Simulation summary

| crystal | symmetry | method | remark | energy relative to the Pmmm order [meV/atom] |
|---|---|---|---|---|
| ordered Hf$_{0.25}$Zr$_{0.5}$Ti$_{0.25}$N | Fmmm | HSE06 | doubtful: it includes the strain energy of another functional's geometry | -8.011 |
| VZnHgGa | Amm2 | HISS | doubtful: it includes the strain energy of another functional's geometry | 15.29 |